First-principles data

## NaGeP [P63mc]
DFT-PBEsol results
harmonic average of the effective mass of holes over crystal directions: 0.435 m₀
G<sub>H</sub>: 28.06 GPa
polycrystalline Young's modulus (Hill): 69.01 GPa
elastic stiffness constant C<sub>11</sub>: 109.4 GPa
elastic stiffness constant C<sub>12</sub>: 23.02 GPa

## monoclinic Bi4 Sb2 Se1 Te8 [Cm]
rev-vdW-DF2 results
remark: doubtful: the gap is so narrow that the bands may be inverted
harmonic average of the effective mass of holes over crystal directions: 0.111 m₀

## monoclinic ordered CaLi<sub>4</sub>As<sub>0.5</sub>P<sub>1.5</sub> [Pm]
DFT (r2SCAN) results
harmonic average of the effective mass of holes over crystal directions: 0.422 m₀
ΔE<sub>mix</sub> vs. R-3m CaLi<sub>4</sub>P<sub>2</sub> and R-3m CaLi<sub>4</sub>As<sub>2</sub>: 1.741 meV atom⁻¹

## trigonal Si1 Te3 Y1 [P-31m]
rVV10 results
harmonic average of the effective mass of holes over crystal directions: 0.453 m₀

## tetragonal ordered Mg<sub>0.2</sub>Cd<sub>0.4</sub>Hg<sub>0.4</sub>S [I-4m2]
DFT-PBEsol results
harmonic average of the effective mass of holes over crystal directions: 0.240 m₀
G<sub>H</sub>: 16.86 GPa
polycrystalline Young's modulus (Hill): 46.23 GPa
elastic stiffness constant C<sub>11</sub>: 90.05 GPa
elastic stiffness constant C<sub>12</sub>: 38.58 GPa

## Sc2VAsO8 [I-4m2]
DFT (r2SCAN) results
harmonic average of the effective mass of holes over crystal directions: 3.554 m₀
G<sub>H</sub>: 65.56 GPa
polycrystalline Young's modulus (Hill): 173.4 GPa
elastic stiffness constant C<sub>11</sub>: 276.2 GPa
elastic stiffness constant C<sub>12</sub>: 69.75 GPa
elastic stiffness constant C<sub>13</sub>: 113.3 GPa

## monoclinic Pb6 S5 Te1 [C2/m]
DFT-PBEsol results
remark: doubtful: the gap is so narrow that the bands may be inverted
harmonic average of the effective mass of holes over crystal directions: 0.107 m₀

## AgBi2O3F [P21/m]
DFT (r2SCAN) results
harmonic average of the effective mass of holes over crystal directions: 1.100 m₀

## cubic In1 Li1 Nb1 Rh1 [F-43m]
DFT (LDA) results
remark: doubtful
harmonic average of the effective mass of holes over crystal directions: 0.282 m₀

## YSI [Pmmn], sheet, 1 layer
DFT (LDA) results
harmonic average of the effective mass of holes over crystal directions: 0.428 m₀

## monoclinic ordered Bi<sub>2</sub>S<sub>2.5</sub>Se<sub>0.5</sub> [C2/m]
SCAN results
remark: doubtful
harmonic average of the effective mass of holes over crystal directions: 0.927 m₀

## monoclinic I6 Mg1 Pb2 [C2/m]
r²SCAN+D3(BJ) results
harmonic average of the effective mass of holes over crystal directions: 0.716 m₀

## orthorhombic ordered Cs<sub>0.5</sub>Rb<sub>0.5</sub>Na<sub>2</sub>As<sub>0.75</sub>P<sub>0.25</sub> [Fmm2]
rMS-RPBEl results
harmonic average of the effective mass of holes over crystal directions: 1.188 m₀

## monoclinic F5 Ni1 Y1 [C2/c]
DFT (r2SCAN) results
remark: not the ground state; doubtful
harmonic average of the effective mass of holes over crystal directions: 8.089 m₀

## hexagonal Br1 I1 Pb1 [P-62m]
hybrid DFT (HSE06) results
harmonic average of the effective mass of holes over crystal directions: 0.701 m₀

## hexagonal Ca5 Mg1 Se6 [P-62m]
DFT-PBEsol results
harmonic average of the effective mass of holes over crystal directions: 0.397 m₀

## monoclinic In1 S3 Sb1 [C2/m], two-dimensional structure, 2 layers
r²SCAN+D3(BJ) results
harmonic average of the effective mass of holes over crystal directions: 0.757 m₀

## Sc3Ag3Te2Se4 [C2/m]
LAK results
harmonic average of the effective mass of holes over crystal directions: 0.309 m₀

## orthorhombic Ag1 Ba1 Bi1 S1 Se2 [Cmcm]
DFT-PBEsol results
harmonic average of the effective mass of holes over crystal directions: 0.363 m₀

## monoclinic ordered In<sub>0.5</sub>Al<sub>0.25</sub>Ga<sub>0.25</sub>Se [Pm]
AM05 results
harmonic average of the effective mass of holes over crystal directions: 0.435 m₀
ΔE<sub>mix</sub> vs. Pmn21 InGaSe<sub>2</sub> and Pmn21 InAlSe<sub>2</sub>: 1.784 meV atom⁻¹

## orthorhombic ordered In<sub>0.5</sub>Al<sub>0.5</sub>Se<sub>0.5</sub>S<sub>0.5</sub> [Pnma]
r²SCAN+rVV10 results
harmonic average of the effective mass of holes over crystal directions: 0.413 m₀
ΔE<sub>mix</sub> vs. Pnma InAlS<sub>2</sub> and Pnma InAlSe<sub>2</sub>: -17.26 meV atom⁻¹

## monoclinic In1 S4 Sb1 [P2/m]
r²SCAN-L results
harmonic average of the effective mass of holes over crystal directions: 0.836 m₀

## monoclinic S5 Ta2 [C2/c]
DFT (r2SCAN) results
harmonic average of the effective mass of holes over crystal directions: 0.456 m₀

## monoclinic ordered MoS<sub>0.5</sub>SeTe<sub>0.5</sub> [Cm]
r²SCAN+D3(BJ) results
harmonic average of the effective mass of holes over crystal directions: 1.110 m₀

## cubic Ge1 Ir1 Ta1 [F-43m]
DFT (r2SCAN) results
harmonic average of the effective mass of holes over crystal directions: 0.642 m₀

## cubic At1 Ba2 Na1 O6 [Fm-3m]
DFT (r2SCAN) results
remark: doubtful
harmonic average of the effective mass of holes over crystal directions: 1.668 m₀

## MgZn3S2Se2 [Pmm2]
DFT-PBEsol results
harmonic average of the effective mass of holes over crystal directions: 0.398 m₀

## CdSr2Ca2O5 [Cm]
DFT-PBEsol results
remark: doubtful
harmonic average of the effective mass of holes over crystal directions: 1.199 m₀

## Ca2CdAsSb [Cmc21]
WC results
harmonic average of the effective mass of holes over crystal directions: 0.334 m₀

## MgSiO3 [Cm]
DFT-PBEsol results
remark: doubtful
harmonic average of the effective mass of holes over crystal directions: 1.573 m₀

## monoclinic ordered W<sub>0.5</sub>Mo<sub>0.5</sub>S<sub>0.5</sub>Se<sub>1.5</sub> [P2<sub>1</sub>/m], two-dimensional structure, 4 layers
rVV10 results
harmonic average of the effective mass of holes over crystal directions: 0.846 m₀

## orthorhombic B3 N2 P1 [Cmcm]
GFN1-xTB (tight binding) results
harmonic average of the effective mass of holes over crystal directions: 0.405 m₀
highest Gamma-point phonon wavenumber of the calculated cell: 1114 1/cm